Simulation summary

- Au1 Ca2 Ge2 in C2/m: DFT (r2SCAN) shortest nearest-neighbor distance 2.498 angstrom
- Ca1 N4 Zr3 in P63/mmc, titanium-on-zirconium substitution (site 2 of 2), site fraction 1/18: OFR2 (remark: doubtful: it includes the strain energy of another functional's geometry) ΔE_sub 0.55 eV
- Sr6Ga9Al13Zn2 in C222, far pair: r2SCAN+D3(BJ)-ATM density of states N(E) averaged over approximately E_F ± 0.4 eV 0.219 states/eV per atom, binding energy E_b of the defect pair (negative for attraction) 0.076 eV
- Co3 Si1 in P63/mmc, arsenic-on-cobalt substitution, site fraction 1/18: DFT (LDA) (remark: doubtful: it includes the strain energy of another functional's geometry) ΔE_sub 0.59 eV
- Mg1 Na4 Se6 Si2 in C2, indium-on-silicon substitution, site fraction 1/4: PET-OMat-S+D3(BJ) (machine-learned potential) ΔE_sub 1.12 eV
- Ag2 Al2 Y1 in P4/nmm, (110) surface, 8.5 Å thin film: hybrid DFT (HSE06) density of states N(E) averaged over approximately E_F ± 0.2 eV 0.412 states/eV per atom
- Cu1 Ga1 Hf1 Sc1 in F-43m: DFT (r2SCAN) spin polarization P close to the Fermi level -10.92 %, maximum atom-resolved spin moment 0.296 Bohr magnetons
- TiGe in Cmcm, (001) surface, 5.5 Å film: hybrid DFT (HSE06) work function 4.04 eV
- Cu4 Mg1 P2 in P42/mnm, (001) surface, 9.3 Å thin film: HSEsol density of states N(E) averaged over approximately E_F ± 0.2 eV 0.134 states/eV per atom
- Ba1 Cu2 Rh1 in R3m, (11-20) surface, 6.4 Å thin film: DFT (LDA) density of states N(E) averaged over approximately E_F ± 0.2 eV 0.540 states/eV per atom
- vanadium(III) oxyfluoride in P41212, neutral lithium interstitial, 24-atom supercell, elemental reference states: DFT (r2SCAN) formation energy E_f -0.85 eV
- Cr1 Rh1 in Cmmm, (100) surface, 5.7 Å thin film: hybrid DFT (HSE06) theoretical band gap E_g 0.00 eV
- Sc2AsSb in P4/mmm: DFT (LDA) density of states N(E) averaged over approximately E_F ± 0.4 eV 0.174 states/eV per atom
- Ca1 Hf1 La2 O6 in R3, antimony-on-hafnium substitution, site fraction 1/4: TASK total spin moment m_s of the cell 0.998 Bohr magnetons, maximum atom-resolved spin moment 0.288 Bohr magnetons
- Mo4 Ta5 in I4/mmm, (100) surface, 9.6 Å thin film: DFT-PBEsol density of states N(E) averaged over approximately E_F ± 0.2 eV 1.009 states/eV per atom
- Co1 Ga2 Ti6 in P-62m: DFT (LDA) enthalpy of formation -0.41 eV/atom